Calculated properties

Calculations on an isolated slab with 8 metal-atom layers built from bulk P42/nmc ZrO$_{2}$ in the (100) orientation (indexed using lattice parameters 3.6, 3.6 and 5.2 Å, applied biaxial strain of -1.5%, nothing adsorbed) with r2SCAN+rVV10 (remark: not checked against measurements; the film left that phase as it relaxed, and what it became depends on the search) yield a mean d(M–O_3c) at the surface of 2.14 Å and a mean Bader charge q$_{B}$ of μ_3-O at the surface of -1.31 e.
With r2SCAN+rVV10, we obtain for an isolated slab with 6 metal-atom layers built from bulk P42/nmc HfO$_{2}$ in the (101) orientation (hkl relative to a 3.6 Å × 3.6 Å × 5.2 Å cell, unpassivated) (remark: not checked against measurements) a mean d(M–O_3c) at the surface of 2.22 Å, a mean Bader charge q$_{B}$ of μ_3-O at the surface of -1.34 e, a mean d(M–O_4c) at the surface of 2.19 Å and a mean Bader charge q$_{B}$ of μ_4-O at the surface of -1.33 e.
With r2SCAN+rVV10, we obtain for an isolated slab with 3 metal-atom layers built from bulk P42/nmc Hf$_{0.5}$Zr$_{0.5}$O$_{2}$ in the (101) orientation (orientation given in the axes of a 3.6 × 3.6 × 5.2 Å cell, Hf planes alternating with Zr planes, both faces clean) (remark: not checked against measurements; it may have no barrier to the lower form; only metastable) an average metal–oxygen bond distance for O bonded to 3 cations on the side with the lower vacuum level of 2.23 Å, an avg. O Bader charge (bound to 3 cations, lower-E$_{vac}$ face) of -1.34 e, an average metal–oxygen bond distance for O bonded to 4 cations on the side with the lower vacuum level of 2.20 Å and an avg. O Bader charge (bound to 4 cations, lower-E$_{vac}$ face) of -1.34 e.